DFT results

Task: estimate the the study of adsorption in HSE06+D4 (starting from r2SCAN's structures) result for the (20-1) facet of niobium nickel silicide (Nb2NiSi2) [C2/m, monoclinic].
Answer: energy change on oxygen adsorption using the HSE06 hybrid functional with Grimme's D4 dispersion -0.972 eV

Task: estimate the the study of adsorption in HSE06+D4 (starting from r2SCAN's structures) result for a (102)-oriented Al2SbAs surface [I-42d, tetragonal].
Answer: energy change on oxygen adsorption using the HSE06 hybrid functional with Grimme's D4 dispersion 0.06 eV, energy change on sulfur adsorption using the HSE06 hybrid functional with Grimme's D4 dispersion -0.57 eV and difference in adsorption energies ΔE_ads(O) − ΔE_ads(S) from D4-corrected HSE06 0.632 eV

Q: What does the study of adsorption in HSE06+D4 (starting from r2SCAN+rVV10's structures) give for a (110)-oriented La2GeSe surface [P4/mmm, tetragonal]?
A: The energy change on oxygen adsorption using the HSE06 hybrid functional with Grimme's D4 dispersion is -1.09 eV, the energy change on sulfur adsorption using the HSE06 hybrid functional with Grimme's D4 dispersion is -2.14 eV and the difference in adsorption energies ΔE_ads(O) − ΔE_ads(S) from D4-corrected HSE06 is 1.052 eV.

Task: estimate the the study of adsorption in HSE06+D4 (starting from r2SCAN's structures) result for the (100) surface of rock-salt VC [Fm-3m] (slab: large).
Answer: energy change on oxygen adsorption using the HSE06 hybrid functional with Grimme's D4 dispersion 0.66 eV

Task: estimate the the study of adsorption in HSE06+D4 (starting from r2SCAN+rVV10's structures) result for the (110) surface of ZnBeSe2 [I-42d].
Answer: energy change on oxygen adsorption using the HSE06 hybrid functional with Grimme's D4 dispersion 1.41 eV, energy change on sulfur adsorption using the HSE06 hybrid functional with Grimme's D4 dispersion 0.60 eV and difference in adsorption energies ΔE_ads(O) − ΔE_ads(S) from D4-corrected HSE06 0.805 eV

Task: estimate the the study of adsorption in HSE06+D4 (starting from r2SCAN+rVV10's structures) result for the (100) facet of lead scandium selenide (PbSc2Se4) [Pnma, orthorhombic].
Answer: energy change on oxygen adsorption using the HSE06 hybrid functional with Grimme's D4 dispersion 1.37 eV, energy change on sulfur adsorption using the HSE06 hybrid functional with Grimme's D4 dispersion 0.18 eV and difference in adsorption energies ΔE_ads(O) − ΔE_ads(S) from D4-corrected HSE06 1.189 eV

Task: estimate the the study of adsorption in HSE06+D4 (starting from r2SCAN's structures) result for the (10-12) facet of barium silver phosphide (BaAgP) [P6_3/mmc, hexagonal].
Answer: energy change on oxygen adsorption using the HSE06 hybrid functional with Grimme's D4 dispersion -0.36 eV, energy change on sulfur adsorption using the HSE06 hybrid functional with Grimme's D4 dispersion -1.40 eV and difference in adsorption energies ΔE_ads(O) − ΔE_ads(S) from D4-corrected HSE06 1.036 eV

Q: What does the study of adsorption in HSE06+D4 (starting from r2SCAN's structures) give for the (103) surface of Ta2Cu [I4/mmm]?
A: The energy change on oxygen adsorption using the HSE06 hybrid functional with Grimme's D4 dispersion is -3.331 eV.

Task: estimate the the study of adsorption in HSE06+D4 (starting from r2SCAN's structures) result for the (0001) facet of scandium nitride (Sc4N3) [R-3m, rhombohedral].
Answer: energy change on oxygen adsorption using the HSE06 hybrid functional with Grimme's D4 dispersion -3.93 eV

Task: estimate the the study of adsorption in HSE06+D4 (starting from r2SCAN's structures) result for the (11-23) surface of Ti3N2 [R-3c].
Answer: energy change on oxygen adsorption using the HSE06 hybrid functional with Grimme's D4 dispersion -2.87 eV

Q: What does the study of adsorption in HSE06+D4 (starting from r2SCAN's structures) give for a (110)-oriented intermetallic W3Mo surface [Fm-3m, cubic]?
A: The energy change on oxygen adsorption using the HSE06 hybrid functional with Grimme's D4 dispersion is -1.94 eV, the energy change on nitrogen adsorption using the HSE06 hybrid functional with Grimme's D4 dispersion is -2.37 eV and the difference in adsorption energies ΔE_ads(N) − ΔE_ads(O) from D4-corrected HSE06 is -0.42 eV.

Q: What does the study of adsorption in HSE06+D4 (starting from r2SCAN+rVV10's structures) give for the (001) surface of La10Te19 [P42/n]?
A: The energy change on oxygen adsorption using the HSE06 hybrid functional with Grimme's D4 dispersion is 0.62 eV, the energy change on sulfur adsorption using the HSE06 hybrid functional with Grimme's D4 dispersion is -0.26 eV and the difference in adsorption energies ΔE_ads(O) − ΔE_ads(S) from D4-corrected HSE06 is 0.877 eV.

Task: estimate the the study of adsorption in HSE06+D4 (starting from r2SCAN's structures) result for the (20-1) facet of silver gold telluride (AgAuTe) [C2/m, monoclinic].
Answer: energy change on oxygen adsorption using the HSE06 hybrid functional with Grimme's D4 dispersion 2.33 eV, energy change on sulfur adsorption using the HSE06 hybrid functional with Grimme's D4 dispersion 0.54 eV and difference in adsorption energies ΔE_ads(O) − ΔE_ads(S) from D4-corrected HSE06 1.794 eV

Task: estimate the the study of adsorption in HSE06+D4 (starting from r2SCAN+rVV10's structures) result for a (10-12)-oriented Ba3As2P surface [P-62m, hexagonal].
Answer: energy change on oxygen adsorption using the HSE06 hybrid functional with Grimme's D4 dispersion -0.77 eV

Task: estimate the the study of adsorption in HSE06+D4 (starting from r2SCAN's structures) result for a (10-14)-oriented Ti2CN surface [R-3m, rhombohedral].
Answer: energy change on oxygen adsorption using the HSE06 hybrid functional with Grimme's D4 dispersion 0.28 eV

Q: What does the study of adsorption in HSE06+D4 (starting from r2SCAN+rVV10's structures) give for the (001) facet of thorium tin selenide (ThSnSe) [P4/nmm, tetragonal]?
A: The energy change on oxygen adsorption using the HSE06 hybrid functional with Grimme's D4 dispersion is 0.36 eV.

Q: What does the study of adsorption in HSE06+D4 (starting from r2SCAN's structures) give for a (100)-oriented intermetallic Sr2PdAl2 surface [Immm, orthorhombic]?
A: The energy change on oxygen adsorption using the HSE06 hybrid functional with Grimme's D4 dispersion is -2.53 eV.

Task: estimate the the study of adsorption in HSE06+D4 (starting from r2SCAN's structures) result for the (10-1) surface of Ta2S3 [P21/m].
Answer: energy change on oxygen adsorption using the HSE06 hybrid functional with Grimme's D4 dispersion 0.23 eV

Q: What does the study of adsorption in HSE06+D4 (starting from r2SCAN's structures) give for a (110)-oriented cubic zinc monosulfide surface?
A: The energy change on oxygen adsorption using the HSE06 hybrid functional with Grimme's D4 dispersion is 2.50 eV, the energy change on sulfur adsorption using the HSE06 hybrid functional with Grimme's D4 dispersion is 0.83 eV and the difference in adsorption energies ΔE_ads(O) − ΔE_ads(S) from D4-corrected HSE06 is 1.664 eV.

Task: estimate the the study of adsorption in HSE06+D4 (starting from r2SCAN's structures) result for the (210) facet of niobium cobalt silicide (NbCoSi) [Pnma, orthorhombic].
Answer: energy change on oxygen adsorption using the HSE06 hybrid functional with Grimme's D4 dispersion -1.36 eV

Q: What does the study of adsorption in HSE06+D4 (starting from r2SCAN's structures) give for a (110)-oriented Al8SbAs7 surface [F-43m, cubic]?
A: The energy change on oxygen adsorption using the HSE06 hybrid functional with Grimme's D4 dispersion is -0.17 eV, the energy change on sulfur adsorption using the HSE06 hybrid functional with Grimme's D4 dispersion is -0.43 eV and the difference in adsorption energies ΔE_ads(O) − ΔE_ads(S) from D4-corrected HSE06 is 0.264 eV.

Task: estimate the the study of adsorption in HSE06+D4 (starting from r2SCAN's structures) result for the (201) facet of silver mercury selenide (AgHgSe) [C2/m, monoclinic].
Answer: energy change on oxygen adsorption using the HSE06 hybrid functional with Grimme's D4 dispersion 2.40 eV, energy change on sulfur adsorption using the HSE06 hybrid functional with Grimme's D4 dispersion 0.18 eV and difference in adsorption energies ΔE_ads(O) − ΔE_ads(S) from D4-corrected HSE06 2.214 eV

Q: What does the study of adsorption in HSE06+D4 (starting from r2SCAN's structures) give for a (110)-oriented B2 NiGa surface [Pm-3m, cubic]?
A: The energy change on oxygen adsorption using the HSE06 hybrid functional with Grimme's D4 dispersion is 0.71 eV, the energy change on nitrogen adsorption using the HSE06 hybrid functional with Grimme's D4 dispersion is 1.16 eV and the difference in adsorption energies ΔE_ads(N) − ΔE_ads(O) from D4-corrected HSE06 is 0.45 eV.

Q: What does the study of adsorption in HSE06+D4 (starting from r2SCAN's structures) give for the (10-10) facet of titanium niobium aluminum carbide (TiNb3Al2C2) [P3m1, trigonal]?
A: The energy change on oxygen adsorption using the HSE06 hybrid functional with Grimme's D4 dispersion is -2.525 eV.